interstitial O in a stack of amorphous Al2O3 between TiN(001) electrodes with 5.2 more O per nm², 2.1 Å from the electrode's outer plane at interface 2, 8.6×10¹³ per cm² by DFT (PBEsol) (remark: one site in one model; the defect moves or rebonds away from this site; includes another atom's leaving its site; includes a wider rearrangement of the stack; not checked against measurements) → defect formation energy at the electrode Fermi level, referenced to O2 molecules -1.51 eV
an O vacancy in a stack of monoclinic ZrO2(010) between TiN(001) electrodes with 5.5 more O per nm², 4.2 Å from the electrode's outer plane at interface 2, in the monoclinic ZrO2, at a site bonded to 3 Zr, 9.2×10¹³ per cm² by r2SCAN meta-GGA (remark: one site in one model; not checked against measurements) → defect formation energy at the electrode Fermi level, referenced to O2 molecules 4.57 eV, E_scav of this O onto an interior N site of the electrode, that N pushed towards or into the interface (negative = favourable) 3.71 eV, scavenging energy for moving this site's O into an existing N vacancy in the electrode (negative = favourable) -0.28 eV, segregation energy of this site's O to the nearer interface (negative = segregation favored) 2.71 eV
Y on Si's site in a stack of amorphous SiO2 between Mo(110) electrodes with 1.8 more O per nm², within the amorphous SiO2 layer, d = 3.9 Å from the electrode's outermost plane, interface 1, 4 O neighbours, 8.9×10¹³ cm^-2 by LAK (remark: one site in one model; the defect moves or rebonds away from this site; includes a wider rearrangement of the stack; not checked against measurements) → formation energy at the electrode's Fermi level (against hcp Y and Si) -4.55 eV
O vacancy in a stack of amorphous HfO2 and amorphous SiO2 between TiN(001) electrodes with 1.7 more O per nm², 6.5 Å from the electrode's outer plane at interface 2 (with the amorphous SiO2), in the amorphous SiO2, at a site bonded to 2 Si, 8.6×10¹³ per cm² by HSE06 hybrid DFT (remark: one site in one model; includes a wider rearrangement of the stack; not checked against measurements) → defect formation energy at the electrode Fermi level, referenced to O2 molecules 5.31 eV, O scavenging energy, site to electrode interstitial (negative if favorable) 6.95 eV, scavenging energy for moving this site's O into an existing N vacancy in the electrode (negative = favourable) 1.33 eV, segregation energy of this site's O to the nearer interface (negative = segregation favored) 2.92 eV
La on Ta's site in a stack of amorphous Al2O3 between TaN(001) electrodes with 4.8 more O per nm², interface 1, 0.8 Å from the electrode's outermost plane, site bonded to 5 N and 1 O, 8.0×10¹³ /cm² by r2SCAN meta-GGA (remark: one site in one model; includes a wider rearrangement of the stack; not checked against measurements) → formation energy at the electrode's Fermi level (against double hcp La and bcc Ta) -1.73 eV
Cl replacing O in the TiN(001)/m-HfO2(010)/TiN(001) stack with 7.5 additional O per square nanometre, in m-HfO2, 9.6 Å from the outermost atomic plane of the electrode at interface 1, coordinated by 3 Hf, 9.4×10¹³ cm⁻² by HSE06 hybrid DFT (remark: one site in one model; not checked against measurements) → E_f(EF,electrode) relative to molecular Cl2 and molecular O2 4.68 eV
vacancy on an O site in an Mo(110)/a-Al2O3/Mo(110) stack enriched by 6.2 O atoms per square nanometre, within the amorphous Al2O3 layer, d = 8.2 Å from the electrode's outermost plane, interface 1, 3 Al neighbours, 8.9×10¹³ cm^-2 by HSE06 hybrid DFT (remark: one site in one model; only metastable here; not checked against measurements) → defect formation energy at the electrode Fermi level, referenced to O2 molecules 6.62 eV, O scavenging energy, site to electrode interstitial (negative if favorable) 5.93 eV, segregation energy of this site's O to the nearer interface (negative = segregation favored) 2.14 eV
interstitial H in a stack of amorphous SiO2 between TiN(001) electrodes with 1.7 more O per nm², 3.2 Å inside the electrode from interface 1, 8.6×10¹³ per cm² by HSE06 hybrid DFT (remark: one site in one model; not checked against measurements) → defect formation energy at the electrode Fermi level, referenced to H2 molecules 2.32 eV
N_O in the Pt(111)–m-HfO2(010)–Pt(111) capacitor stack, interface 1, 1.3 Å from the electrode's outermost plane, site bonded to 2 Hf and 1 Pt, 9.4×10¹³ /cm² by DFT (PBEsol) (remark: one site in one model; the defect moves or rebonds away from this site; not checked against measurements) → E_f(EF,electrode) relative to molecular N2 and molecular O2 2.69 eV
F on the O site of o-Hf0.5Zr0.5O2 sandwiched between TiN(111) electrodes having 5.6 more O per nm², interface 1, 2.0 Å from the electrode's outermost plane, site bonded to 2 Hf and 3 Ti, 6.3×10¹³ /cm² by r2SCAN meta-GGA (remark: one site in one model; the defect moves or rebonds away from this site; not checked against measurements) → E_f(EF,electrode) relative to molecular F2 and molecular O2 1.41 eV
O_i in a TaN(001)/a-SiO2/TaN(001) stack with 4.0 extra O atoms/nm², N = 8.0×10¹³ cm⁻², 2.1 Å from the electrode's outermost plane at interface 2 by r2SCAN meta-GGA (remark: one site in one model; not checked against measurements) → defect formation energy at the electrode Fermi level, referenced to O2 molecules -3.74 eV
La_Hf in the TaC(001)–m-HfO2(001)–TaC(001) capacitor stack, in m-HfO2, 8.4 Å from the outermost atomic plane of the electrode at interface 1, coordinated by 7 O, 7.5×10¹³ cm⁻² by LAK (remark: one site in one model; not checked against measurements) → formation energy at the electrode Fermi level, referenced to dhcp La and hcp Hf 0.26 eV
Al on Si's site in a stack of amorphous SiO2 between Ru(0001) electrodes with 1.1 more O per nm², 2.6 Å from the electrode's outer plane at interface 1, at a site bonded to 4 O, 10.5×10¹³ per cm² by r2SCAN meta-GGA (remark: one site in one model; not checked against measurements) → formation energy at the electrode's Fermi level (against fcc Al and Si) -0.49 eV
O on N's site in a stack of amorphous HfO2 between TaN(001) electrodes, in the electrode's outer plane at interface 1, at a site bonded to 1 Hf + 5 Ta, 8.0×10¹³ per cm² by LAK (remark: one site in one model; not checked against measurements) → E_f(EF,electrode) relative to molecular O2 and molecular N2 -1.05 eV
O interstitial in a stack of amorphous HfO2 between two Ti3AlC(001) electrodes, z = 9.1 Å from the electrode's outer plane, interface 1, within a-HfO2, 7.2×10¹³ cm⁻² by r2SCAN meta-GGA (remark: one site in one model; includes a wider rearrangement of the stack; a lone defect's would differ; far spins add noise; only one void was searched; not checked against measurements) → defect formation energy at the electrode Fermi level, referenced to O2 molecules -4.82 eV
O vacancy (V_O) in an MIM stack of amorphous ZrO2 with Pt(111) electrodes, interface 1, 2.1 Å from the electrode's outermost plane, site bonded to 1 Pt and 3 Zr, 9.9×10¹³ /cm² by r2SCAN meta-GGA (remark: one site in one model; includes a wider rearrangement of the stack; not checked against measurements) → defect formation energy at the electrode Fermi level, referenced to O2 molecules 2.01 eV, O scavenging energy, site to electrode interstitial (negative if favorable) 2.92 eV, segregation energy of this site's O to the nearer interface (negative = segregation favored) 0.49 eV
O on N's site in a stack of amorphous Ta2O5 between TiN(001) electrodes, 4.2 Å inside the electrode from interface 1, at a site bonded to 6 Ti, 8.6×10¹³ per cm² by LAK (remark: one site in one model; not checked against measurements) → E_f(EF,electrode) relative to molecular O2 and molecular N2 -1.79 eV
Al on W's site in a stack of orthorhombic Hf0.5Zr0.5O2 between W(001) electrodes with 6.0 more O per nm², electrode surface layer at interface 1, local coordination 2×O + 6×W, areal concentration 7.5×10¹³ cm⁻² by LAK (remark: one site in one model; far spins add noise; not checked against measurements) → formation energy at the electrode's Fermi level (against fcc Al and bcc W) -1.29 eV
interstitial H in an W(110)-electroded amorphous Al2O3 stack with an areal O excess of 6.2 nm⁻², 3.8 Å deep in the electrode from interface 1, areal density 8.8×10¹³ cm⁻² by r2SCAN meta-GGA (remark: one site in one model; not checked against measurements) → defect formation energy at the electrode Fermi level, referenced to H2 molecules 0.79 eV
H on O's site in a stack of monoclinic HfO2(010) between W(110) electrodes with 5.6 more O per nm², 1.8 Å from the electrode's outer plane at interface 1, at a site bonded to 2 Hf + 2 W, 9.4×10¹³ per cm² by DFT (PBEsol) (remark: one site in one model; includes a wider rearrangement of the stack; not checked against measurements) → E_f(EF,electrode) relative to molecular H2 and molecular O2 3.84 eV
O vacancy in an Mo(110)–m-HfO2(010)–Mo(110) sandwich containing 5.6 surplus O atoms per nm², in m-HfO2, 4.5 Å from the outermost atomic plane of the electrode at interface 1, coordinated by 3 Hf, 9.4×10¹³ cm⁻² by LAK (remark: one site in one model; not checked against measurements) → defect formation energy at the electrode Fermi level, referenced to O2 molecules 6.44 eV, O scavenging energy, site to electrode interstitial (negative if favorable) 5.78 eV, segregation energy of this site's O to the nearer interface (negative = segregation favored) 2.63 eV